Simulation summary

With DFT (LDA), we obtain for Ca7PbO4Po4 (I-42m) (remark: doubtful: it includes the strain energy of another functional's geometry) a ΔEf of -2.21 eV per atom.

Calculations on triclinic HfSSe (P1) with HSE06+D3(BJ) yield a theoretical largest eigenvalue gap in the neighborhood of the Fermi level of 1.426 eV and a theoretical electronic gap between occupied and empty levels of 1.426 eV.

With DFT-HSE06, we obtain for the (100) facet of orthorhombic LiGdO2 (Pnma) (11.3 Å thick layer) a magnetic moment per atom of 1.75 μB per atom.

Calculations on CsCl-type CoSi (Pm-3m) with r²SCAN+SOC yield an electronic DOS in a window of about ±0.4 eV centered on the Fermi energy of 0.509 states/eV per atom, a maximum site-projected spin moment of 0.934 Bohr magnetons and a maximum absolute local orbital moment of 0.017 Bohr magnetons.

Calculations on a (001) film of CaO2 (about 14 Å thick, with Sr for the outermost Ca) with HISS yield a CBM depth below vacuum of 0.53 eV.

With DFT-r2SCAN, we obtain for the (11-20) facet of trigonal CaMg2S3 (P-3m1) (9.4 Å thick layer) a surface energy σ of 0.98 J m⁻².

Calculations on OsTlCl6 (R-3m) with DFT-HSE06 yield a theoretical largest eigenvalue gap in the neighborhood of the Fermi level of 2.080 eV, a theoretical electronic gap between occupied and empty levels of 2.080 eV and a maximum site-projected spin moment of 2.145 Bohr magnetons.

With rVV10, we obtain for rhombohedral AsP3 (R3m) an electronic DOS in a window of about ±0.4 eV centered on the Fermi energy of 0.193 states/eV per atom.

With DFT-HSE06, we obtain for the (010) facet of orthorhombic Au2CuSn3 (Cmcm) (11.2 Å thick layer) (remark: doubtful) an E_vac − EF of 4.36 eV.

Calculations on the (110) facet of monoclinic SnGe2Si2 (C2/m) (8.0 Å layer with hydrogen surface passivation) with DFT-PBEsol yield a CBM depth below vacuum of 3.35 eV.

With HISS, we obtain for the (11-20) facet of rhombohedral Ir2CoPt (R3m) (6.7 Å thick layer) an electronic DOS in a window of about ±0.2 eV centered on the Fermi energy of 0.352 states/eV per atom, a DOS spin polarization near EF of 11.88 % and a maximum site-projected spin moment of 2.500 Bohr magnetons.

Calculations on P substituting for O (site 2 of 4) in LaVO4 (P21/c) (1 in 16) with DFT (LDA) yield a total spin moment ms of the cell of 1 Bohr magnetons and a maximum site-projected spin moment of 0.673 Bohr magnetons.